First-principles data

When a polar o-phase (Pca21) HfO₂ (111) film with 3 layers of metal ions and vacuum on both sides (P ∥ c, 4 H₂O(ads) per face and 1 H⁺ transferred (+ face → − face) per 45 Å² cell) is calculated with r²SCAN+rVV10 (remark: not checked against measurements), the effective coordination number (ECN) in cation layer 1, counting from the positively polarised face is 6.8, the effective coordination number (ECN) in cation layer 2, counting from the positively polarised face is 6.7 and the effective coordination number (ECN) in cation layer 3, counting from the positively polarised face is 6.7. We ran r²SCAN+rVV10 on a free-standing (110) slab of cubic (Fm-3m) ZrO₂ with 5 cation layers (clean surface, symmetry-constrained) (remark: not checked against measurements; keeps its phase only while its symmetry is held) and found that its effective coordination number (ECoN) of cation layer 1, counted from the surface (average of the two surfaces) is 5.8, its effective coordination number (ECoN) of cation layer 2, counted from the surface (average of the two surfaces) is 7.8 and its effective coordination number (ECoN) of cation layer 3, counted from the surface (average of the two surfaces) is 8.0.